Simulation summary

| Crystal | Space group | System | Method | Result |
|---|---|---|---|---|
| YB6 | Pm-3m | Te substituting for B, 1 in 24 | HISS+SOC | near-Fermi-level density of states (DOS, window half-width ≈ 0.4 eV) 0.115 states/eV per atom |
| rubidium lutetium fluoride (Rb₃LuF₆) | C2/m, monoclinic | - | HSE06 | theoretical band gap Eg 7.95 eV |